DFT results

* Si2C (space group P2/m): r2SCAN density of states within about 0.4 eV of the Fermi level 0.106 states/eV per atom
* Cu3SbS4 (space group P-43m, No. 215), As_{S}, with 25% arsenic: HSE06 density of states within about 0.4 eV of the Fermi level 0.337 states/eV per atom
* Rh2AgSi (space group P4/mmm), Ga substituting for Si, 1 in 8: SOGGA11 density of states within about 0.4 eV of the Fermi level 0.516 states/eV per atom
* TaNb2SiC4 (space group P3m1, No. 156), N_{C} (next to 3 Nb and 1 Si), substitution level 1/16: r2SCAN density of states within about 0.4 eV of the Fermi level 0.402 states/eV per atom
* Ni6Mn5Fe (space group C2/m, No. 12): HSEsol density of states within about 0.4 eV of the Fermi level 0.318 states/eV per atom, spin polarisation near the Fermi level -32.62 %, largest spin moment on one atom 3.755 μB
* Cr (space group Pm-3n), Lu substituting for Cr (14-fold site), 6.25% Lu: HSE06 density of states within about 0.4 eV of the Fermi level 0.512 states/eV per atom
* Ga2AlNAs2 (space group Cm, No. 8): PBEsol density of states within about 0.4 eV of the Fermi level 0.047 states/eV per atom
* La3InGe (space group Fmmm, No. 69): HSE03 density of states within about 0.4 eV of the Fermi level 0.716 states/eV per atom